| Crystal | Symmetry | Case | Method | Remark | Result |
|---|---|---|---|---|---|
| HfZrO4 | Pc, no. 7 | aluminum-on-zirconium substitution (Al(Zr)), net magnetization 1 μB (q = 0), 0 μB (q = -1) | DD-r²SCAN | the same atoms are lower as another defect; such barriers missed their lab check, and real ones can be far lower | ΔEb for electron capture, q = 0 (classical, from potential energy curves along the configuration coordinate) 2.09 eV; non-radiative electron-capture barrier by Marcus theory, starting from charge state 0 1.99 eV |
| wurtzite AlN | - | carbon–vacancy defect pair (C(N)–V(Al)), net spin moment: 0 μB for charge 0, 1 μB for charge -1, metastable defect configuration for charge 0 | HSE06 | one charge is never the lowest (negative U); the same atoms are lower as another defect; a lower electronic state was found; such barriers missed their lab check, and real ones can be far lower | classical barrier for hole capture at charge state -1 (configuration-coordinate diagram) 0.01 eV; Marcus barrier for hole capture in charge state -1 0.01 eV |
| alpha-quartz SiO2 | P3221 | interstitial B, net spin 0 μB at charge +1 and 1 μB at charge 0, in a metastable form at charge +1 | r²SCAN | one charge is never the lowest (negative U); from an extrapolated curve; such barriers missed their lab check, and real ones can be far lower | ΔEb for electron capture, q = +1 (classical, from potential energy curves along the configuration coordinate) 0.24 eV |
| cubic Y2O3 | Ia-3 | N on O's site, net spin 1 μB at charge +2 and 0 μB at charge +1 | r²SCAN | one charge is never the lowest (negative U); the spin is unsure; such barriers missed their lab check, and real ones can be far lower | ΔEb for electron capture, q = +2 (classical, from potential energy curves along the configuration coordinate) 1.34 eV; non-radiative electron-capture barrier by Marcus theory, starting from charge state +2 1.02 eV |